Simulation summary

crystal; case; method; remark; Voronoi spin population of the atom [electrons]
diamond cubic silicon; Au on a lattice site, charge +1, spin 1, about Cs symmetry, nucleus: Si with 4 Si at 2.34 to 2.37 Å, 3.92 Å from the atom with the most spin; r2SCAN on HSE06 geometries; the ground state is unsure; 0.028